Simulation summary

crystal	case	theory	remark	result
amorphous SiO<sub>2</sub> with 4.1×10¹⁴ OH/cm²	reaction O-H* + O-AlEt2* → (O)2AlEt* + C2H6 (later ligand exchange; following O-H* + AlEt3 → O-AlEt2* + C2H6; the grafted Al is bonded to one O and one OH of the surface), 1.45 nm² surface cell	RPBE//r²SCAN+rVV10	not checked against measurements; one patch of a glass that a learned potential made	net reaction energy to the desorbed, separated products -1.28 eV; pre-desorption reaction energy (to adsorbed products) -1.04 eV; desorption energy of the gas-phase product -0.24 eV
reduced-density amorphous InGaZnO<sub>4</sub> (ρ = 5.53 g cm⁻³)	O vacancy (charge +1; the missing O was bonded to 1 Ga and 2 Zn; nearest metals Ga at 1.8 Å, Zn at 1.9 Å, Zn at 2.2 Å, Zn at 3.2 Å and Zn at 3.5 Å)	LAK on r²SCAN geometries	not checked against measurements; a learned potential made the glass; this form is never the stable one in HSE06	rms EPR linewidth ΔB<sub>rms</sub> (whole pattern, In, Ga and H hyperfine structure) 93.3 mT; overall ESR hyperfine broadening from In, Ga and H nuclei (standard deviation σ, single dominant nucleus excluded) 64.2 mT; spin delocalization (participation ratio, fraction of the ~170-atom cell) 0.046